In2Ti2O7 (space group C2/m), P substituting for O (2-fold site), 1 in 21 by PBEsol -> ΔE_sub 6.76 eV
monoclinic Ge2Si3C3 (space group Pm, monoclinic), B substitutional on C (site 1 of 3), 1 in 12 by LDA (remark: doubtful: it includes the strain energy of another functional's geometry) -> ΔE_sub -0.79 eV
tetragonal caesium silver indium chloride (Cs2AgInCl6) (space group I4/mmm, tetragonal), S substitutional on Cl, 1 in 18 by PBEsol -> ΔE_sub 2.64 eV
Ba2LaRuO6 (space group P-1), Sc substituting for Ba, 1 in 6 by HSE06 (remark: not the ground state; doubtful: it includes the strain energy of another functional's geometry) -> ΔE_sub -0.10 eV
rhombohedral germanium monotelluride, In substitutional on Ge, 1 in 27 by AM05 (remark: doubtful: it includes the strain energy of another functional's geometry) -> ΔE_sub -0.23 eV
tetragonal Ir3RuCa2Si4 (space group P-4m2, tetragonal), Sr substitutional on Ca, 1 in 8 by PBEsol -> ΔE_sub 0.39 eV
bixbyite indium sesquioxide (space group Ia-3, cubic), As substitutional on In (site 1 of 2), 1 in 16 by HSE06 (remark: doubtful: it includes the strain energy of another functional's geometry) -> ΔE_sub 2.72 eV
RbKNaSb (space group F-43m), P substituting for Sb, 1 in 8 by PBEsol -> ΔE_sub 0.91 eV
Pd3In (space group Pm-3m), Au substituting for In, 1 in 8 by r2SCAN -> ΔE_sub 1.64 eV
monoclinic BiTe2 (space group C2/m, monoclinic), P substitutional on Te (site 3 of 4), 1 in 24 by r2SCAN+D3(BJ) (remark: doubtful) -> ΔE_sub 1.05 eV
trigonal BiPd2Te3 (space group P-3m1, trigonal), As substitutional on Bi, 1 in 6 by r2SCAN -> ΔE_sub 0.55 eV
Cu3Au-type InPt3, Ag substitutional on Pt, 1 in 24 by PBEsol -> ΔE_sub 0.35 eV